Computed values

bixbyite In₂O₃, N_O-Si_In associate, charge +3, spin 1/2, on the In site with 6 O at a mean 2.19 Å, about C1 symmetry, nucleus: O with 1 Si at 1.82 Å and 3 In at 2.20 to 2.33 Å, 2.7 Å from the atom with the most spin by PBEsol on HSE06 geometries => ¹⁷O isotropic hyperfine coupling constant -10.8 MHz, anisotropic ¹⁷O hyperfine coupling constant b (A∥ = a + 2b) -5.13 MHz, ¹⁷O CQ -2.63 MHz, Voronoi atomic spin population ρ 0.032 electrons